Computed values

| compound | symmetry | system | theory | result |
|---|---|---|---|---|
| Dy₂Tl | No. 59 | - | r²SCAN | modulus of rigidity (G) 28 GPa; Young's modulus of elasticity 73 GPa |
| L12 Pt3Pb | Pm-3m | - | GGA-PBEsol | enthalpy of formation -0.08 eV per atom |
| SrCuCdF7 | P21/c | - | Boltzmann equation in r2SCAN+U | κC/(κP + κC) at T = 300 K (r2SCAN+U phonon BTE) 52.69 %; mean relative phonon linewidth at 300 K (BTE, r2SCAN+U) 6.31 % |
| La₂YC | No. 164 | - | r²SCAN | enthalpy of formation -0.06 eV per atom |
| Ag2HgGeTeSe3 | Cm | (110) surface | r²SCAN | surface formation energy 0.24 J m-2 |
| YMg₂Au₃ | No. 164 | (0001) slab | r²SCAN | surface formation energy 1.02 J m-2 |
| Mo₂O₅ (dimolybdenum pentoxide) | No. 82 | - | HSE06 | V/N 13.0 Å3/atom |
| Rh3Cu | R-3m | spin-orbit: if heavy | linear response in r2SCAN | λep 0.41 |